| Crystal | Symmetry | System | Method | Remark | Result |
|---|---|---|---|---|---|
| zincblende SiC | - | Be_{C} defect, charge +4, Be relaxed off the site, like an interstitial beside a vacancy, no free-carrier scattering | HSE06 (partly with r2SCAN force constants) + T-matrix and Boltzmann transport | the same calculation in r2SCAN missed its lab check on dopants that give free carriers; the defect's scattering is probably a little low; may not be converged in the phonon mesh; from a small supercell, whose images affect the defect strongly | κ_lat(300 K) at a defect concentration of 1×10¹⁷ cm⁻³ 539 W/(m K); kL (300 K, defect conc. 1e18 cm⁻³) 522 W/(m K); κL at 300 K with 1 × 10¹⁹ defects/cm³ 423 W/(m K); lattice contribution to the thermal conductivity at 300 K with 1 × 10²⁰ defects per cm³ 232 W/(m K); κL at 300 K with 1 × 10²¹ defects/cm³ 101 W/(m K) |
| gaseous V(NH2)4⁺ | - | singlet, cation of: tetraamidovanadium | ωB97X-D3(BJ) | - | center–ligand internuclear distance R(V–N) 1.783 angstrom; minimum N-V-N angle 109 deg; max. bond angle N-V-N 110 deg |
| B-doped rutile TiO₂ with 2 B replacing Ti and 1 O vacancy per 8 formula units | - | lowest arrangement found, stress-free, space group P1, the ideal rutile cell's axes a ≤ b | PBEsol | the same calculation in r2SCAN+rVV10 missed its lab check; the rutile cell is probably only metastable; the cell is polar, so this may be a frozen ferroelectric's response; undoped rutile TiO2 comes out much too soft | soft-mode frequency along the a axis 132 cm^-1; frequency of the soft mode polarized along b 134 cm^-1; soft TO mode frequency for E ∥ c 166 cm^-1; soft-mode fraction of the ionic dielectric constant along a 0.14; relative contribution of the soft mode to the lattice dielectric constant along b 0.12; soft-mode fraction of the ionic dielectric tensor component ε_ion,cc 0.10 |
| bare W(110) | - | reaction [C2H5O]* + Mo(CO)6 → [C2H5O]Mo(CO)5* + CO at a full inhibitor layer of ethanol (bound by EtOH → C2H5O* + ½ H2; 6.7 per nm²), less one molecule per cell,, 1.48 nm² cell, gas at 10 Pa | transition-state theory on optB88-vdW//r2SCAN+rVV10 | not checked against measurements; from a constrained structure, not a true saddle; the final products' energy is unknown; the reference layer relaxed to a lower form; with estimated vibrations | log10 of the net rate per site in s⁻¹ at 150 °C, ignoring competing reactions -46.9; log10 of the net rate per site in s⁻¹ at 250 °C, ignoring competing reactions -38.4; log10 of the net rate per site in s⁻¹ at 350 °C, ignoring competing reactions -32.6 |
| Ga-Zn-O in the amorphous phase (Ga:Zn at. ratio 2:1) | - | Ga atom (bonded to 4 O; 2.20 Å from the defect) at interstitial H (charge +1; as a hydroxyl; nearest metals Ga at 2.2 Å, Ga at 2.3 Å, Ga at 2.6 Å, Ga at 2.8 Å and Ga at 3.4 Å) | LAK on r2SCAN geometries | such values missed their lab check; a learned potential made the glass | quadrupole interaction constant C_Q of the ⁷¹Ga nucleus -16.1 MHz |
| CH₂OH adsorbed on θ-CuAl₂(001) with Al termination | - | - | rev-vdW-DF2 | - | minimum adsorbate–surface C–Al distance 2.06 angstrom; minimum adsorbate–surface O–Al distance 1.97 angstrom; length of the C–H bond in the adsorbed state 1.10 angstrom; length of the C–O bond in the adsorbed state 1.52 angstrom; length of the O–H bond in the adsorbed state 0.98 angstrom |
| gas-phase reaction Ti(SiH3)4 → Ti(SiH3)3 + SiH3 | - | - | a collision-limit estimate on ωB97M(2)//PBE0-D3(BJ) | not checked against measurements; a species has a lower, rearranged form | maximum possible log10 k∞ at 200 °C, k∞ in s⁻¹ -0.8; maximum possible log10 k∞ at 300 °C, k∞ in s⁻¹ 2.6; maximum possible log10 k∞ at 400 °C, k∞ in s⁻¹ 4.9 |
| the gas-phase dissociative ionization e⁻ + InH2(NEt2) → InH(NEt2)⁺ + H + 2 e⁻ | - | - | B2GP-PLYP-D3(BJ)//ωB97X-D3(BJ) | not checked against measurements | 0 K thermochemical threshold energy 8.90 eV |
| tungsten–bismuth neutral-atom pair in isolation | - | lowest electronic state found, the interaction energy over the bare nuclei's repulsion | scalar-relativistic r2SCAN | not checked against measurements; lacks spin-orbit coupling, which matters here | screening function χ at an internuclear separation of 1.2 Å 0.00208; screening function χ at an internuclear separation of 1.3 Å 0.00150; screening function χ at an internuclear separation of 1.4 Å 0.00107; screening function χ at an internuclear separation of 1.5 Å 0.000771; screening function χ at an internuclear separation of 1.6 Å 0.000538; screening function χ at an internuclear separation of 1.8 Å 0.000231 |
| rocksalt ScAs | Fm3̄m | r2SCAN structure | PBEsol + Boltzmann transport with a constant mean free path | the same calculation in r2SCAN missed its lab check; the mean Hall coefficient's sign depends on the scattering that is assumed | weak-field ordinary Hall coefficient at 295 K -4.59 ×10⁻¹⁰ m³/C |
| pristine am-InGaZnO₄ surface | - | surface Ga atom (bonded to 3 O, and to Cl of the adsorbate; 1.9 Å below the adsorbate-free surface's top heavy atom) beside reacted SiH2Cl2 (split into ClH2Si (on O and Zn) and Cl (on Ga)), coverage 0.86 per nm² | HSE06 ΔSCF on r2SCAN+rVV10 geometries | its lab check passed, but had no case like this; one small patch, and a learned potential made the glass; its calibration, in a metal, may not carry over; other products may be lower | Ga 2p3/2 core-electron binding energy (CEBE) from the adsorbate-free substrate's vacuum level on a scale anchored to one measured line 1123.45 eV |
| La:HfO₂ in the non-polar Pbcn phase, with La on 6.25% of cation sites and compensating V_O on 1.56% of O sites | - | stress-free, one quasi-random Hf30La2O63 cell | r2SCAN | not checked against measurements | relative energy with respect to the ferroelectric Pca2_1 phase 36.4 meV per formula unit |